At the r2SCAN level, an In atom (bonded to 5 O; 2.28 Å from the defect) at an O vacancy (charge +2; the missing O was bonded to 4 In and 1 Zn; nearest metals In at 2.3 Å, In at 2.3 Å, Zn at 2.4 Å, In at 2.4 Å and In at 2.5 Å) in amorphous In-Zn mixed oxide with a molar In-to-Zn ratio of 2:1 (remark: such values missed their lab check, which had only other elements; a learned potential made the glass) shows a ¹¹⁵In quadrupolar coupling constant C_Q of 119 MHz and an electric-field-gradient (EFG) asymmetry η of 0.82. At the r2SCAN level, an In atom (bonded to 6 O; 3.77 Å from the defect) (the higher in coupling of 2 such) at an O vacancy holding two H (charge 0; as two H on metals; the missing O was bonded to 2 In and 1 Zn; nearest metals Zn at 2.0 Å, In at 2.2 Å, In at 2.5 Å, Zn at 2.7 Å and In at 3.5 Å) in amorphous In-Zn mixed oxide with a molar In-to-Zn ratio of 5:1 (remark: such values missed their lab check, which had only other elements; a learned potential made the glass; includes a lasting rearrangement of the glass) shows a ¹¹⁵In quadrupolar coupling constant C_Q of 268 MHz and an electric-field-gradient (EFG) asymmetry η of 0.56.